[transition-state theory on r2SCAN+rVV10] amorphous SiO2 with 4.1 OH per nm², tricarbonyl(cycloheptatriene)molybdenum adsorbed on a full inhibitor layer of acetic acid (bound by AcOH + OH* → C2H3O2* + H2O; 3.4 per nm²), 1.45 nm² cell (remark: not checked against measurements; one patch of a glass that a learned potential made; the slab has a lower form; with estimated vibrations): kB T² d ln k_des/dT for molecular desorption at 250 °C = 0.64 eV, log10(A_des / s⁻¹) for molecular desorption at 250 °C = 17.9, log10 of the molecular desorption rate constant in s⁻¹ at 150 °C = 10.3, log10 of the molecular desorption rate constant in s⁻¹ at 250 °C = 11.8, log10 of the molecular desorption rate constant in s⁻¹ at 350 °C = 12.8